Computed values

Within DFT-r2SCAN, Al2 C3 Nb4 (P6_3/mmc) is found to have a volume of 14 Å³ per atom. Br1 Cd4 H1 O1 S3 (P2_1/m) was studied in HSE06+D3, where its volume equals 22 Å³ per atom. Cu2 Li2 Pt3 (Ibam) was studied in DFT-r2SCAN, where its volume equals 14 Å³ per atom. Within DFT-r2SCAN, Ge1 Li2 O4 Pd1 (Pnnm) is found to have a volume of 10 Å³ per atom. Within r²SCAN+rVV10, Be3 N3 O1 P1 (Cmc2_1) is found to have a volume of 8 Å³ per atom. Ba24 Pb1 S56 Th7 (Amm2) was studied in r²SCAN+rVV10, where its volume equals 28 Å³ per atom. Ga2 K1 Mo6 N9 (P-6) was studied in DFT-r2SCAN, where its volume equals 12 Å³ per atom. Within DFT-PBEsol, Cu23 Pt1 Y6 Zn6 (P3m1) is found to have a volume of 14 Å³ per atom. NiBe3 (Fm-3m) was studied in DFT-r2SCAN, where its volume equals 8 Å³ per atom. Ge1 La3 Na1 Se3 (I4_132) was studied in DFT-r2SCAN, where its volume equals 29 Å³ per atom. Within DFT-r2SCAN, C3 In2 N6 (P312) is found to have a volume of 14 Å³ per atom. B16 Ga4 Hf2 Mg2 Sc5 (P-6m2) was studied in DFT-r2SCAN, where its volume equals 11 Å³ per atom.